We ran r²SCAN+rVV10 on RbKPt4 (space group F-43m) and found that its mass per unit volume is 12.77 g/cm³, its energy above the lowest-energy combination of other phases is 76 meV/atom, its cohesive energy is 4.54 eV atom⁻¹ and its total density of states (TDOS) at E_F is 0.36 per eV per atom.
When Re47Pt (space group P-62m, no. 189) is calculated with DFT-r2SCAN, the mass per unit volume is 21.05 g/cm³, the energy above the lowest-energy combination of other phases is 8 meV/atom and the total density of states (TDOS) at E_F is 0.74 per eV per atom.
When YNiGeSi (space group Cmcm, no. 63) is calculated with DFT-r2SCAN, the mass per unit volume is 6.15 g/cm³, the energy above the lowest-energy combination of other phases is -35 meV/atom, the cohesive energy is 5.17 eV atom⁻¹ and the total density of states (TDOS) at E_F is 0.34 per eV per atom.
When Lu3Zr4Pd8 (space group I4/mmm, no. 139) (NM calculation) is calculated with DFT-r2SCAN, the mass per unit volume is 10.16 g/cm³, the cohesive energy is 5.33 eV atom⁻¹ and the total density of states (TDOS) at E_F is 0.854 per eV per atom.
We ran DFT-r2SCAN on ZrCo2SiC (space group Cmcm, no. 63) and found that its mass per unit volume is 6.88 g/cm³, its cohesive energy is 6.03 eV atom⁻¹ and its total density of states (TDOS) at E_F is 0.287 per eV per atom.
When LiLa2Rh2 (space group P4/mbm) is calculated with DFT-r2SCAN, the mass per unit volume is 7.08 g/cm³, the energy above the lowest-energy combination of other phases is 108 meV/atom, the cohesive energy is 4.61 eV atom⁻¹ and the total density of states (TDOS) at E_F is 0.60 per eV per atom.
In the lab, Na2O (Fm-3m) shows a density of 2.395 g/cm³. We ran DFT-PBEsol on Na2O (space group Fm-3m, no. 225) and found that its mass per unit volume is 2.45 g/cm³.
Experimentally, ScBO3 (calcite, R-3c) has a density of 3.47 g/cm³ (X-ray). We ran DFT-r2SCAN on ScBO3 (space group C2/c, no. 15) and found that its mass per unit volume is 3.64 g/cm³, its energy above the lowest-energy combination of other phases is 24 meV/atom and its cohesive energy is 7.00 eV atom⁻¹.
We ran DFT-r2SCAN on Li2PtSi3 (space group P63/mmc, no. 194) and found that its mass per unit volume is 5.64 g/cm³, its energy above the lowest-energy combination of other phases is -57 meV/atom, its cohesive energy is 4.33 eV atom⁻¹ and its total density of states (TDOS) at E_F is 0.03 per eV per atom.
When VCr4Ge3 (space group I4/mcm) is calculated with DFT (LDA), the mass per unit volume is 8.15 g/cm³ and the total density of states (TDOS) at E_F is 0.98 per eV per atom.
We ran DFT-PBE on Y2MgGa2 (space group P4/mbm, no. 127) and found that its mass per unit volume is 4.83 g/cm³, its energy above the lowest-energy combination of other phases is 8 meV/atom, its cohesive energy is 3.60 eV atom⁻¹ and its total density of states (TDOS) at E_F is 0.66 per eV per atom.
We ran DFT-r2SCAN on Li3GaO3 (space group P-31m, no. 162) and found that its mass per unit volume is 3.77 g/cm³, its energy above the lowest-energy combination of other phases is 165 meV/atom and its cohesive energy is 4.27 eV atom⁻¹.
As measured, WTe2 (Pmn21) has a density of 9.43 g/cm³. When WTe2 (space group Pmn21) is calculated with r²SCAN+rVV10, the mass per unit volume is 9.23 g/cm³, the energy above the lowest-energy combination of other phases is -72 meV/atom, the cohesive energy is 4.58 eV atom⁻¹ and the total density of states (TDOS) at E_F is 0.13 per eV per atom.
When NaThHf2Pd5 (space group P4/nmm, no. 129) is calculated with r²SCAN+rVV10, the mass per unit volume is 10.75 g/cm³, the energy above the lowest-energy combination of other phases is 106 meV/atom, the cohesive energy is 5.41 eV atom⁻¹ and the total density of states (TDOS) at E_F is 0.42 per eV per atom.
We ran BEEF-vdW on HfCoGa5 (space group P4/mmm, no. 123) and found that its mass per unit volume is 8.46 g/cm³ and its total density of states (TDOS) at E_F is 0.36 per eV per atom.
When YMgNi (space group P-62m, no. 189) is calculated with DFT-r2SCAN, the mass per unit volume is 4.75 g/cm³, the energy above the lowest-energy combination of other phases is 33 meV/atom, the cohesive energy is 3.75 eV atom⁻¹ and the total density of states (TDOS) at E_F is 0.91 per eV per atom.
When CsPO3 (space group Pnma, no. 62) is calculated with DFT-r2SCAN, the mass per unit volume is 3.55 g/cm³, the energy above the lowest-energy combination of other phases is 13 meV/atom and the cohesive energy is 4.96 eV atom⁻¹.
When RhGeP (space group Pmn21, no. 31) is calculated with DFT-r2SCAN, the mass per unit volume is 7.25 g/cm³, the energy above the lowest-energy combination of other phases is 54 meV/atom, the cohesive energy is 4.74 eV atom⁻¹ and the total density of states (TDOS) at E_F is 0.20 per eV per atom.
We ran DFT-PBE on CaAu (space group Pnma) and found that its mass per unit volume is 7.64 g/cm³, its energy above the lowest-energy combination of other phases is -41 meV/atom, its cohesive energy is 3.29 eV atom⁻¹ and its total density of states (TDOS) at E_F is 0.52 per eV per atom.
When AlTe2 (space group C2/m, no. 12) is calculated with optB88-vdW, the mass per unit volume is 4.82 g/cm³ and the total density of states (TDOS) at E_F is 0.06 per eV per atom.
We ran DFT-r2SCAN on NaSi(CN2)N (space group Pca21, no. 29) and found that its mass per unit volume is 2.29 g/cm³ and its energy above the lowest-energy combination of other phases is 22 meV/atom.
When ThAlGeSi (space group P-3m1, no. 164) is calculated with DFT-r2SCAN, the mass per unit volume is 6.86 g/cm³, the energy above the lowest-energy combination of other phases is 101 meV/atom, the cohesive energy is 4.94 eV atom⁻¹ and the total density of states (TDOS) at E_F is 0.38 per eV per atom.
We ran r²SCAN+rVV10 on Cs2Ru3Rh3P5 (space group I-4m2, no. 119) and found that its mass per unit volume is 6.53 g/cm³, its energy above the lowest-energy combination of other phases is 36 meV/atom, its cohesive energy is 5.14 eV atom⁻¹ and its total density of states (TDOS) at E_F is 0.25 per eV per atom.
We ran DFT-r2SCAN on SrTa4W3As2 (space group P4/mmm, no. 123) and found that its mass per unit volume is 13.88 g/cm³, its energy above the lowest-energy combination of other phases is 133 meV/atom, its cohesive energy is 6.67 eV atom⁻¹ and its total density of states (TDOS) at E_F is 0.62 per eV per atom.